DFT results

DFT-r2SCAN gives FIn₂NSr₆ (I4/mmm) a calculated band gap of 0.00 eV.
DFT-r2SCAN predicts that CuMg(SO4)F (P-1) has a shear modulus of 32 GPa and a Young's modulus of 82 GPa.
DFT-r2SCAN gives the (061) surface of HfZnGa5P7 (C222) (remark: may be polar) a surface energy of 0.99 J/m².
DFT-r2SCAN gives a neutral gallium-site vacancy in molybdenum gallium boride Mo₃GaB₃ (Cmcm) (Ga-rich) a formation energy of 0.25 eV.
DFT-r2SCAN gives the (21-30) surface of Hf2Sn (P63/mmc) a work function of 3.98 eV.
r²SCAN+rVV10 gives the (101) face of silver cobalt telluride AgCoTe₄ (P2₁/c) a work function of 4.90 eV.
DFT-r2SCAN gives the lead zirconium nitride Pb₅Zr₁₂N₈ (P6̄m2) a magnetic moment of 0.00 μB per atom.
DFT-HSE06 predicts that AlBaLiMg₂N₄Sr (P2₁/m) has a calculated band gap of 2.57 eV.
DFT-r2SCAN predicts that the (201) face of palladium gold hydride Pd₆Au₃H (Pmmn) has a work function of 5.10 eV.
DFT-r2SCAN predicts that the magnesium cobalt nitride MgCo₂N₂ (P3̄m1) has a magnetic moment of 0.00 μB per atom.
DFT-r2SCAN predicts that S₂Sc₂Te (R3̄m) has a formation energy of -1.84 eV per atom.
r²SCAN+U gives natrotantite (Na₂O₁₁Ta₄) (non-spin-polarized) a density of 7.69 g/cm³. In the lab, Na2O11Ta4 (natrotantite, R-3c) shows a density of 7.706 g/cm³ (calculated from X-ray cell).